Formula, Space group, System, Functional, Remark, Result, experiment
TlAgSe, "F4̄3m, No. 216", -, r2SCAN+rVV10, -, formation energy -0.16 eV per atom, "TlAgSe (phase not stated): formation enthalpy = -74.3 kJ/mol (298 K, EMF)"
Ra₂YPaO₆, "I4/m, No. 87", temperature: 1600, "PET-MAD, by classical dynamics at 300 K", -, linear thermal expansion at 300 K in dynamics under a universal potential 11.0 10⁻⁶/K, -
Mg₂Cu₃Zn, "R3̄m, No. 166", -, PBE, -, bulk modulus 87 GPa, -
CsSrCl₃ (cesium strontium chloride), "Cmcm, No. 63", -, r2SCAN+rVV10, -, centre of the filled Cs p states -5.66 eV; height of the Cl p band's lower edge above the Cs p band's upper edge 4.09 eV, -
Te (tellurium), "I4/mmm, No. 139", -, PBE, -, formation energy 0.07 eV per atom, "Te (amorphous): formation enthalpy = 2.7 kcal/mol (298 K, relative to crystalline Te)"
Cs₂KAlF₆, "P1, No. 1", -, r2SCAN, -, volume 18.2 Å³ per atom, -
Mg2FeSnO6, R3, -, r2SCAN+U, the magnetic order is undecided, largest atomic moment 3.93 μB; magnetisation 0.44 T; lead of parallel spins over the best other order 0.0 meV per magnetic atom, -
KCuH₂, "Fddd, No. 70", -, r2SCAN, -, density 2.75 g/cm³; energy above competing phases -30 meV/atom; cohesive energy 2.55 eV/atom, -